Compound, Space group, Case, Functional, Remark, WF [eV], experimental value
Cu2Th (11-20), P6/mmm, 10.8 Å film, DFT (r2SCAN), -, 3.69, -
Pt2STe, R3m, "two-dimensional structure, 4 layers", DFT-LDA, doubtful, 4.77, -
FeMnCl4, C2/m, "two-dimensional structure, 1 layer", rVV10, -, 5.82, -
BeGeAs2, R3m, "(11-20) surface, 5.7 Å film", rev-vdW-DF2, -, 5.48, -
GeSb2SeTe3, -, "P substituting for Te (next to 3 Ge and 3 Sb) in a sheet, 1 in 12", DFT (PBEsol), doubtful, 4.76, -
AgTe2Se (100), I4/mmm, 8.8 Å film, DFT (PBE), -, 4.62, -
Pt2GeSi, P21/m, "(010) surface, 5.5 Å film", DFT-LDA, -, 4.90, -
Ru2TaTi (110), P4/mmm, 4.4 Å film, DFT-LDA, -, 4.30, -
MoGeSi, I4mm, "(110) surface, 4.6 Å film", DFT (PBEsol), -, 4.31, -
Al2RhOs (110), Fm-3m, 12.7 Å film, DFT (PBE), -, 4.85, -
Al6AsP2Sb3, Cm, "(010) surface, 6.2 Å film", DFT (PBE), doubtful, 4.87, -
titanium nitride (001), -, 14.7 Å film, DFT (PBEsol), -, 2.92, TiN (Fm-3m): work function 3.74 eV (approximate value)
FeSi-type osmium monosilicide (001), P213, 4.7 Å film, HSEsol, -, 5.35, -
WVN2 (11-20), P-6m2, 7.1 Å film, DFT (PBE), -, 4.53, -
HfTiSi4, F222, "(110) surface, 8.5 Å film", DFT (PBE), -, 4.09, -
niobium phosphide (110), I41md, 4.7 Å film, DFT-LDA, -, 4.93, -